{"formula": "InGaZnO4 in a low-density amorphous state at 5.24 g/cm³", "case": "Ga atom (bonded to 4 O at 1.83 to 1.91 Å) (the higher in coupling of 2 such), defect-free, quenched sample 7", "xc": "LAK on r2SCAN geometries", "remark": "such values missed their lab check; a learned potential made the glass", "gallium-71 quadrupolar coupling C_Q [MHz]": 10.3}